## aluminum nitride, silicon incorporated on the aluminum sublattice (SiAl), in its lowest form at each charge
HSE06 hybrid DFT results
remark: not checked against measurements
ΔE^f (q = -1, E$_{F}$ = E$_{v}$, hydrostatic, ΔV/V$_{0}$ = -1.5%): 56 meV
ΔE^f (q = -1, E$_{F}$ = E$_{v}$, hydrostatic, ΔV/V$_{0}$ = +1.5%): -68 meV
formation energy at -2% (001) biaxial strain relative to the unstrained crystal, charge state -1, Fermi level at the valence band maximum: 91 meV
strain-induced shift in formation energy for the lowest-energy defect orientation, uniaxial stress along [100], -1% strain, q = -1, E$_{F}$ = E$_{VBM}$: 10 meV
strain-induced shift in formation energy for the lowest-energy defect orientation, uniaxial stress along [100], +1% strain, q = -1, E$_{F}$ = E$_{VBM}$: -58 meV

## o-hafnium oxide in Pca2$_{1}$, fluorine incorporated on the oxygen sublattice complexed with carbon incorporated on the oxygen sublattice (FO–CO), in its lowest form at each charge
HSE06 hybrid DFT results
remark: not checked against measurements
ΔE^f (q = -1, E$_{F}$ = E$_{v}$, hydrostatic, ΔV/V$_{0}$ = -1.5%): 156 meV
ΔE^f (q = -1, E$_{F}$ = E$_{v}$, hydrostatic, ΔV/V$_{0}$ = +1.5%): -146 meV
formation energy at -2% (001) biaxial strain relative to the unstrained crystal, charge state -1, Fermi level at the valence band maximum: 202 meV
formation energy at +2% (001) biaxial strain relative to the unstrained crystal, charge state -1, Fermi level at the valence band maximum: -194 meV
change in defect formation energy at -1% strain under uniaxial stress along [100], charge state -1, Fermi level at the VBM: 3 meV
change in defect formation energy at +1% strain under uniaxial stress along [100], charge state -1, Fermi level at the VBM: 1 meV

## silicon, yttrium interstitial ($\mathrm{Y_{i}}$), in its lowest form at each charge
HSE06 hybrid DFT results
ΔE^f (q = +3, E$_{F}$ = E$_{v}$, hydrostatic, ΔV/V$_{0}$ = -1.5%): 259 meV
ΔE^f (q = +3, E$_{F}$ = E$_{v}$, hydrostatic, ΔV/V$_{0}$ = +1.5%): -249 meV
E$_{f}$(ε) − E$_{f}$(0) for charge state q = +3 with E$_{F}$ at the VBM, biaxial strain ε = -2% in the (001) plane, most favorable orientation: 720 meV
E$_{f}$(ε) − E$_{f}$(0) for charge state q = +3 with E$_{F}$ at the VBM, biaxial strain ε = +2% in the (001) plane, most favorable orientation: 88 meV
strain-induced shift in formation energy for the lowest-energy defect orientation, uniaxial stress along [110], -1% strain, q = +3, E$_{F}$ = E$_{VBM}$: 320 meV
strain-induced shift in formation energy for the lowest-energy defect orientation, uniaxial stress along [110], +1% strain, q = +3, E$_{F}$ = E$_{VBM}$: 18 meV

## gallium nitride, fluorine incorporated on the nitrogen sublattice complexed with fluorine incorporated on the nitrogen sublattice (FN–FN), in its lowest form at each charge
HSE06 hybrid DFT results
remark: the pair may not be bound; not checked against measurements
ΔE^f (q = +4, E$_{F}$ = E$_{v}$, hydrostatic, ΔV/V$_{0}$ = -1.5%): 303 meV
ΔE^f (q = +4, E$_{F}$ = E$_{v}$, hydrostatic, ΔV/V$_{0}$ = +1.5%): -303 meV
formation energy at -2% (001) biaxial strain relative to the unstrained crystal, charge state +4, Fermi level at the valence band maximum: 899 meV
formation energy at +2% (001) biaxial strain relative to the unstrained crystal, charge state +4, Fermi level at the valence band maximum: -404 meV
strain-induced shift in formation energy for the lowest-energy defect orientation, uniaxial stress along [100], -1% strain, q = +4, E$_{F}$ = E$_{VBM}$: 296 meV
strain-induced shift in formation energy for the lowest-energy defect orientation, uniaxial stress along [100], +1% strain, q = +4, E$_{F}$ = E$_{VBM}$: -29 meV

## IGZO in P2/m, hydrogen interstitial complexed with antisite zinc on the gallium sublattice ($\mathrm{H_{i}}$–$\mathrm{Zn_{Ga}}$), with its cations ordered, in its lowest form at each charge
HSE06 hybrid DFT results
remark: not checked against measurements
ΔE$_{f}$ (q = 0) at a hydrostatic volume change ΔV/V$_{0}$ = -1.5%: 114 meV
ΔE$_{f}$ (q = 0) at a hydrostatic volume change ΔV/V$_{0}$ = +1.5%: -114 meV
E$_{form}$(ε$_{biax}$ = -2%) − E$_{form}$(ε$_{biax}$ = 0), (001) plane, q = 0: 15 meV
E$_{form}$(ε$_{biax}$ = +2%) − E$_{form}$(ε$_{biax}$ = 0), (001) plane, q = 0: 15 meV
ΔE$_{f}$ (q = 0) at -1% strain under uniaxial stress along [100]: 4 meV
ΔE$_{f}$ (q = 0) at +1% strain under uniaxial stress along [100]: -4 meV

## 4H-silicon carbide in P6$_{3}$mc, chlorine incorporated on the carbon sublattice (ClC), in its lowest form at each charge
HSE06 hybrid DFT results
remark: not checked against measurements
ΔE^f (q = +3, E$_{F}$ = E$_{v}$, hydrostatic, ΔV/V$_{0}$ = -1.5%): 218 meV
ΔE^f (q = +3, E$_{F}$ = E$_{v}$, hydrostatic, ΔV/V$_{0}$ = +1.5%): -218 meV
formation energy at -2% (001) biaxial strain relative to the unstrained crystal, charge state +3, Fermi level at the valence band maximum: 805 meV
formation energy at +2% (001) biaxial strain relative to the unstrained crystal, charge state +3, Fermi level at the valence band maximum: -290 meV
strain-induced shift in formation energy for the lowest-energy defect orientation, uniaxial stress along [100], -1% strain, q = +3, E$_{F}$ = E$_{VBM}$: 312 meV
strain-induced shift in formation energy for the lowest-energy defect orientation, uniaxial stress along [100], +1% strain, q = +3, E$_{F}$ = E$_{VBM}$: -6 meV

## monoclinic zirconia, rhenium incorporated on the zirconium sublattice (ReZr), in its lowest form at each charge
HSE06 hybrid DFT results
remark: the supercell may bias an open shell's anisotropy; not checked against measurements
ΔE^f (q = +2, E$_{F}$ = E$_{v}$, hydrostatic, ΔV/V$_{0}$ = -1.5%): -109 meV
ΔE^f (q = +2, E$_{F}$ = E$_{v}$, hydrostatic, ΔV/V$_{0}$ = +1.5%): 74 meV
formation energy at -2% (001) biaxial strain relative to the unstrained crystal, charge state +2, Fermi level at the valence band maximum: -462 meV
formation energy at +2% (001) biaxial strain relative to the unstrained crystal, charge state +2, Fermi level at the valence band maximum: 243 meV
change in defect formation energy at -1% strain under uniaxial stress along [100], charge state +2, Fermi level at the VBM: -92 meV
change in defect formation energy at +1% strain under uniaxial stress along [100], charge state +2, Fermi level at the VBM: 88 meV

## β-gallium oxide, hydrogen interstitial complexed with carbon incorporated on the oxygen sublattice ($\mathrm{H_{i}}$–$\mathrm{C_{O}}$), in its lowest form at each charge
HSE06 hybrid DFT results
remark: not checked against measurements
ΔE^f (q = +3, E$_{F}$ = E$_{v}$, hydrostatic, ΔV/V$_{0}$ = -1.5%): 150 meV
ΔE^f (q = +3, E$_{F}$ = E$_{v}$, hydrostatic, ΔV/V$_{0}$ = +1.5%): -155 meV
formation energy at -2% (001) biaxial strain relative to the unstrained crystal, charge state +3, Fermi level at the valence band maximum: 8 meV
formation energy at +2% (001) biaxial strain relative to the unstrained crystal, charge state +3, Fermi level at the valence band maximum: 256 meV
change in defect formation energy at -1% strain under uniaxial stress along [100], charge state +3, Fermi level at the VBM: -112 meV
change in defect formation energy at +1% strain under uniaxial stress along [100], charge state +3, Fermi level at the VBM: 116 meV